DFT results

DD-PBE0 predicts that O vacancy in a-InGaZnO4 (quench rate 3 K/ps) (168-atom sample no. 5, Fermi level at the conduction band minimum, against ½O2) (remark: a learned potential made the glass; not checked against measurements) has a lowest defect formation energy over all sites, charge state +2 of 2.99 eV and a lowest defect formation energy over all sites, charge state 0 of 2.68 eV.